Calculated properties

DFT (r2SCAN) gives a substrate-free layer, 0.64 nm thick, parallel to the (110) plane of IrAl (#221) (3 atomic layers, with 7.9 N atoms/nm² adsorbed in an ordered layer on the top face) (remark: the adsorbed layer is unstable against desorbing as molecules) a height of N above the film's highest atom of 0.75 Å, a shortest distance from adsorbed N to Al of 1.84 Å and a shortest distance from adsorbed N to Ir of 1.97 Å.

DFT (r2SCAN) gives a substrate-free layer, 0.62 nm thick, parallel to the (111) plane of Cu (#225) (3 atomic layers, with 9 N atoms/nm² adsorbed in an ordered layer on the top face) (remark: the adsorbed layer is unstable against desorbing as molecules) a height of N above the film's highest atom of 1.00 Å and a shortest distance from adsorbed N to Cu of 1.82 Å.

DFT (r2SCAN) predicts that a substrate-free layer, 1.14 nm thick, parallel to the (100) plane of Rh (#225) (6 atomic layers, with 6.9 N atoms/nm² adsorbed in an ordered layer on the top face) has a height of N above the film's highest atom of 0.65 Å and a shortest distance from adsorbed N to Rh of 2.01 Å.

DFT (r2SCAN) gives a substrate-free layer, 1.11 nm thick, parallel to the (111) plane of Ir (#225) (5 atomic layers, with 7.8 N atoms/nm² adsorbed in an ordered layer on the top face) (remark: the adsorbed layer is unstable against desorbing as molecules) a height of N above the film's highest atom of 1.15 Å and a shortest distance from adsorbed N to Ir of 1.92 Å.

DFT (r2SCAN) gives a substrate-free layer, 1.81 nm thick, parallel to the (110) plane of MoSi2 (#139) (8 atomic layers, with 5.6 N atoms/nm² adsorbed in an ordered layer on the top face) a height of N above the film's highest atom of 0.93 Å and a shortest distance from adsorbed N to Si of 1.72 Å.